DFT results

rev-vdW-DF2 gives the reaction Ti(N(CH3)2)Cl* → Ti(N(CH3)2)* + Cl* on N/Ti-terminated TiN(100) a Ti-Cl bond length in the transition state (breaking bond) of 3.82 Å, a modulus of the imaginary harmonic frequency of the transition structure on a rigid slab of 69 1/cm, a net Bader charge on the adsorbate in the activated complex of -0.33 e and a ZPE difference between transition state and initial state of -0.02 eV.
LAK with a full core hole on r2SCAN geometries predicts that an O atom (neighbours Zn at 2.01 Å (which has 4 O), In at 2.07 Å (4 O), In at 2.20 Å (6 O); 2.69 Å from the defect) at an O vacancy (charge +2; the missing O was bonded to 2 In and 2 Zn; nearest metals Zn at 2.1 Å, In at 2.3 Å, In at 2.5 Å, Zn at 3.0 Å and Zn at 3.1 Å) in non-crystalline In-Zn oxide of metal composition In:Zn = 1:1 (1 eV broadening, energy scale calibrated to ZnO's measured peak) (remark: such values missed their lab check; a learned potential made the glass) has an O K-edge XANES onset energy at σ = 0.25 Mb of 531.05 eV, an O K-edge XAS centroid (528–548 eV) of 538.03 eV, an energy position of peak 1 of 3 in the O K-edge X-ray absorption near-edge structure of 533.7 eV, an energy of the 2nd of 3 peaks in the O K-edge XANES of 536.6 eV and an oxygen K-edge NEXAFS peak position (3rd peak out of 3) of 543.2 eV.
HSE06+rVV10 on r2SCAN+rVV10 geometries predicts that single Cr atom on freestanding pristine monolayer 1H-MoTe₂ (remark: not checked against measurements; the top is a crossing of two electronic states; assumes that the spin changes freely) has a permeation barrier across the sheet, referenced to the lowest-energy site of 2.12 eV.
DD-r2SCAN predicts that a substitutional Cr impurity at the Si site (CrSi) in β-Si₃N₄ (net spin 1 μB at charge +1 and 2 μB at charge 0) (remark: such values missed their lab check) has a vertical emission energy for radiative capture of an electron by the defect in charge state +1 of 5.53 eV, a vertical photoionisation energy for electron release from charge state 0 of 6.87 eV, a vertical optical emission energy, defect to valence band, charge 0 before capture of 0.08 eV and a vertical photoionisation energy for hole release from charge state +1 of 1.42 eV.
r²SCAN predicts that Al at the Σ7 (321)[-111] symmetric tilt grain boundary in fcc Rh (one solute atom per 0.81 nm²) (remark: this method missed its lab check) has a segregation energy at the most stable site, relative to a substitutional site in bulk Rh (negative = favorable segregation) of -0.12 eV.
PBEsol on HSE06 geometries predicts that interstitial H (charge +1; 3.6 Å into the amorphous SiO2 from the interface at the N face (000-1) of GaN; nearest its centre are H at 0.0 Å, O at 1.0 Å and O at 1.8 Å) in a stack of SiO₂/GaN structure with polar interfaces (remark: atoms' shifts narrowly missed their lab check; one small model of the interface) has a change in initial-state O 1s binding energy caused by the defect at one atom 1.0 Å from its centre of 2.86 eV, a change in initial-state O 1s binding energy caused by the defect at one atom 1.8 Å from its centre of 1.31 eV, a change in initial-state Si 2p binding energy caused by the defect at one atom 2.4 Å from its centre of 1.49 eV, a change in initial-state Ga 2p binding energy caused by the defect at one atom 2.5 Å from its centre of 1.23 eV, a change in initial-state Si 2p binding energy caused by the defect at one atom 2.6 Å from its centre of 0.77 eV and a change in initial-state Si 2p binding energy caused by the defect at one atom 2.7 Å from its centre of 0.82 eV.
r2SCAN on HSE06 geometries predicts that a substitutional Zr impurity at the Al site (ZrAl) in alpha-Al₂O₃ (space group R3̄c) (charge 0, spin 1/2, about C1 symmetry, nucleus: Al with 6 O at 1.84 to 1.97 Å, 3.57 Å from the atom with the most spin) has a Voronoi spin population of the atom of 0.001 electrons.
DD-RSH-CAM predicts that a substitutional Co impurity at the Mg site (CoMg) in MgO has a shortest Co–O bond length, q = -1 of 2.22 Å and a Co off-site displacement, q = -1 of 0.00 Å.
CCSD(T)//ωB97X-D3(BJ) gives the reaction MoI₅(g) + e⁻ → MoI₄⁻(g) + I(g) (remark: not checked against measurements; a large triples correction) a thermochemical threshold at 0 K of -2.37 eV.
r²SCAN predicts that wurtzite AlN with Gd on 16.7% of the cation sites ((0001) film at -1% biaxial strain, one quasi-random Al40Gd8N48 cell) (remark: not checked against measurements) has an open-circuit LA velocity along c, vL^D of 8.59 km s⁻¹.
HSE06 on r2SCAN geometries predicts that an O atom (bonded to 1 In, 1 Ga and 2 Zn; 2.49 Å from the defect) at an O vacancy holding two H (charge +2; as one H on metal and a hydroxyl; the missing O was bonded to 3 Ga; nearest metals Ga at 1.6 Å, Ga at 2.1 Å, Ga at 2.7 Å, Ga at 2.9 Å and In at 3.4 Å) in melt-quenched amorphous InGaZnO₄ (quench rate 3 K/ps) (remark: such values missed their lab check; a learned potential made the glass; includes a lasting rearrangement of the glass) has a C_Q(¹⁷O) of -3.66 MHz.
r²SCAN predicts that an O atom (bonded to 3 In and 1 Zn; 2.99 Å from the defect) at an O vacancy holding one H (charge -1; as H on metal; the missing O was bonded to 2 In and 1 Ga; nearest metals In at 2.0 Å, In at 2.3 Å, Ga at 2.4 Å, Ga at 3.0 Å and Zn at 3.5 Å) in a-In–Ga–Zn–O with cation ratio In:Ga:Zn = 3:1:2 (remark: such values missed their lab check; a learned potential made the glass; metals trap two of the electrons, and in HSE06 such forms are almost never as stable as charge +1) has a C_Q(¹⁷O) of 4.01 MHz and an asymmetry parameter of the nuclear quadrupole interaction of 0.32.
ωB97M-V//ωB97X-D3(BJ) gives the reactant complex of the gas-phase ligand exchange Cu(iPr-amd) + SiH2Cl2 → CuCl + SiH2ClN(C(CH3)(NCH(CH3)2))(CH(CH3)2) (singlet; iPr-amd: N,N'-diisopropylacetamidinate) (remark: not checked against measurements) a ΔH_298 with respect to the isolated reactants of -85.3 kJ mol⁻¹.
r²SCAN gives Cu on Hf's site in HfZrO4 (space group Pc) (net spin 3 μB at charge +2 and 4 μB at charge +1, in a metastable form at charge +1) (remark: the same atoms are lower as another defect; one charge is never the lowest (negative U); a lower electronic state was found; one charge would lose its carrier to a band; the host also self-traps holes; such energies were too low in their lab check) a vertical photoionisation energy for hole release from charge state +2 of 1.56 eV.
ωB97M-V//r2SCAN+rVV10 gives atomic O adsorbed on α-cristobalite SiO2(101) with 4.9 single silanols per nm² (coverage 0.61 per nm²) (remark: the same calculation in r2SCAN+rVV10 missed its lab check; at best metastable, as a reacted form is lower in r2SCAN+rVV10; a bond of the surface opens) an adsorption energy, negative when adsorption is favourable of -1.04 eV and an adsorption energy relative to ½ O₂ of 1.64 eV.
r²SCAN predicts that an O atom (bonded to 2 Ga and 1 Zn; 3.15 Å from the defect) at an O vacancy (charge +2; the missing O was bonded to 1 In and 2 Ga; nearest metals In at 2.2 Å, Ga at 2.2 Å, Ga at 2.3 Å, In at 3.4 Å and Zn at 3.4 Å) in a-In–Ga–Zn–O with cation ratio In:Ga:Zn = 2:3:1 (remark: such values missed their lab check; a learned potential made the glass) has a C_Q(¹⁷O) of 5.77 MHz and an asymmetry parameter of the nuclear quadrupole interaction of 0.47.
rev-vdW-DF2 predicts that the reaction Cu(acac)2* → Cu(CH3C(O)CHC(CH2)O)(acac)* + H* on Al-terminated θ-CuAl2(001) precovered with 5.5 C2H5 per nm² (1.83 nm² cell, acac: acetylacetonate) (remark: this method missed its lab check on clean surfaces' barriers; the surface itself rearranges; the layer rearranges into a higher form than its reference, and a lower one may exist; it binds differently on the clean surface) has a coverage-induced shift of the transition-state energy from its clean-surface value, both relative to the gas phase of 3.83 eV.
ωB97M-V//ωB97X-D3(BJ) gives the gas-phase reaction SnCl(NH₂)⁻ → Sn(NH₂)⁻ + Cl (remark: not checked against measurements) a dissociation energy at 0 K of 4.43 eV.
r2SCAN with semicore states predicts that an O atom (bonded to 3 In at 2.03 to 2.18 Å) in amorphous In2O3 (defect-free, quenched sample 2) (remark: such values missed their lab check; a learned potential made the glass) has a C_Q(¹⁷O) of 6.01 MHz.
r2SCAN+rVV10 predicts that a WS₂/CuGaP₂Se₆ heterostructure (monolayer on polar monolayer) (2×2 on 1×1 cells, the polar layer strained to fit, the polar layer's dipole away from WS2, which lies on its side without the Cu) (remark: not checked against measurements) has a computed band gap Eg of 1.2 eV.
a collision-limit estimate on ωB97M(2)//PBE0-D3(BJ) predicts that the gas-phase reaction Si(nPr)F3 → SiF3 + nPr (remark: not checked against measurements) has an upper limit of log10 k∞ (k∞ in s⁻¹) at 200 °C of -25.9, an upper limit of log10 k∞ (k∞ in s⁻¹) at 300 °C of -17.9 and an upper limit of log10 k∞ (k∞ in s⁻¹) at 400 °C of -12.2.
PBE0-D3(BJ)//ωB97X-D3(BJ) predicts that the gas-phase dissociative ionization e⁻ + SiF3(NH2) → SiF3 + NH2⁺ + 2 e⁻ (remark: not checked against measurements) has a thermochemical threshold at 0 K of 15.99 eV.
r²SCAN predicts that an ordered alloy with boron at a site fraction x = 1/8 on the gallium sublattice of GaAs (space group F4̄3m) (neutral Ga7BAs8 cell of symmetry F-43m, in tension along [111], other stresses relaxed) (remark: not checked against measurements; earlier instabilities weren't tested) has an ideal strength in tension (first peak of the true stress vs. strain curve) of 9.93 GPa, a critical engineering strain εc at peak tensile stress of 8.8 % and a Δσ_ideal/σ_ideal(pure host) of -24.5 %.
PW6B95-D3(BJ)//ωB97X-D3(BJ) predicts that the metathesis reaction IrF₆ + BH₃ → IrHF₅ + BH₂F in the gas phase (remark: not checked against measurements; DFT didn't confirm the whole path; strong spin-orbit coupling is left out) has a transition-state enthalpy at 298 K (relative to the separated reactants, quartet path, step 2 of 2) of -44.2 kJ/mol.
r2SCAN+rVV10//rev-vdW-DF2 predicts that the reaction Ir(cod)(Cp)* + O* → Ir(cod)* + cyclo[CH(O)CHCHCHCH]* on Ir(111) (cod: 1,5-cyclooctadiene) (remark: this method puts whole depositions too far uphill) has a ΔE_rxn (species adsorbed separately) of -2.67 eV.
ωB97M-V//ωB97X-D3(BJ) gives the gas-phase dissociative ionization e⁻ + MoO2Cl2(SMe2) → MoO2Cl(SMe2)⁺ + Cl + 2 e⁻ (remark: not checked against measurements) a thermochemical threshold at 0 K of 10.61 eV.
transition-state theory on rev-vdW-DF2//r2SCAN+rVV10 gives AlCl3 adsorbed on a full inhibitor layer of (dimethylamino)trimethylsilane (bound by SiMe3(NMe2) → SiC5H14N* + ½ H2; 1.9 per nm²) on clean (0001) surface of ruthenium (1.57 nm² cell, gas at 10 Pa) (remark: not checked against measurements; the inhibitors move aside, over an unknown barrier; with estimated vibrations) a log10 of the equilibrium fractional coverage of the molecular (non-dissociated) precursor state at 250 °C, ignoring its reactions of -0.9.
PBEsol on r2SCAN geometries gives manganese on a gallium site at an I2-type (0001) stacking fault in GaN (space group P6₃mc) (charge -1) (remark: not checked against measurements) a dopant segregation energy at the site closest to the fault plane, taken from the side of the polar fault with the lower dopant energy, negative values meaning segregation is favored of 0.032 eV and a minimum segregation energy over sites near the planar fault, for the side of the polar fault on which the defect has the lower energy, negative if bound to the fault of -0.017 eV.
RPBE ΔSCF on r2SCAN+rVV10 geometries gives a C atom (bonded to 4 C) of intact adsorbed tBuCOOH on bare Mo(110) (coverage 0.89 per nm²) (remark: not checked against measurements) a core-level C 1s binding-energy shift (relative to C bonded to 4 C in gaseous tBuCOOH, after adding the adsorbate-free surface's work function) of -1.33 eV.
transition-state theory on PBEsol with r2SCAN+rVV10's prefactor predicts that the Mo monomer on monolayer MoTe₂ (remark: the same calculation in r2SCAN+rVV10 missed its lab check on barriers; the adatom is metastable, as it's lower once it enters or rearranges the surface; assumes that the spin changes freely along the path; functionals disagree on its spin) has a single-path hopping rate in the most favorable direction at 25 °C of 37000 s⁻¹, a single-path hopping rate in the most favorable direction at 100 °C of 1.4e+06 s⁻¹, a single-path hopping rate in the most favorable direction at 250 °C of 9e+07 s⁻¹ and a single-path hopping rate in the most favorable direction at 400 °C of 9e+08 s⁻¹.
LAK on r2SCAN geometries predicts that a Zn atom (bonded to 3 O and 1 H; to 4 O without the defect; 1.70 Å from the defect) at an O vacancy holding one H (charge -1; as H on metal; the missing O was bonded to 2 Ga and 2 Zn; nearest metals Zn at 1.9 Å, Ga at 2.1 Å, Ga at 2.1 Å, Zn at 2.2 Å and Zn at 3.2 Å) in amorphous Ga-Zn oxide (Ga:Zn = 1:1) (remark: such values missed their lab check; a learned potential made the glass; metals trap two of the electrons, and in HSE06 such forms are almost never as stable as charge +1; the sign means little, as η is near 1) has an electric quadrupole interaction constant C_Q(⁶⁷Zn) of 13.6 MHz.
r²SCAN gives Ga-doped tetragonal (P42/nmc) Hf₀.₅Zr₀.₅O₂ with Ga on 6.25% of cation sites and compensating vacancies on 1.56% of O sites (clamped to the polar phase's (111) plane at +3% biaxial strain, in its own lowest orientation, one quasi-random Hf15Zr15Ga2O63 cell) (remark: the same calculation in r2SCAN+rVV10 missed its lab check; the tetragonal cell is distorted, and is tetragonal only on average) an E − E(monoclinic film) of 22.2 meV per formula unit.